DFT results

| crystal | space group | theory | total energy with respect to the R32 structure [meV/atom] |
|---|---|---|---|
| zinc tin trioxide (ZnSnO3) | Pnma | MACE-MPA-0 (machine-learned potential) | 19.78 |